Calculated properties

CaGa2Te2Br2 (space group P3m1), NM calculation | r2SCAN+rVV10 | mean atomic volume: 31.2 Å3/atom
LiYTe2 (space group P-3m1) | DFT-HSE06 | calculated direct band gap: 2.52 eV
K2WBr6 (space group I4/m) | r2SCAN+U | ρ_calc: 4.25 g/cc | energy above the convex hull of competing phases: -70 meV atom⁻¹
Y6PtAs2 (space group P-62m) | DFT-r2SCAN | net spin moment: 0.50 μ_B/atom
K4Au3 (space group I-43d) | DFT-PBE | ρ_calc: 4.81 g/cc | cohesive energy of the solid: 2.06 eV/atom | N(E_F): 0.76 per eV per atom
AcTe2S (space group Cmcm) | rev-vdW-DF2 | net spin moment: 0.00 μ_B/atom
Ba2S3 (space group I41md) | DFT-r2SCAN | E_f: -1.93 eV/atom
Mn2Co3As (space group P-3m1) | DFT-r2SCAN | ρ_calc: 8.57 g/cc | cohesive energy of the solid: 4.12 eV/atom | N(E_F): 0.314 per eV per atom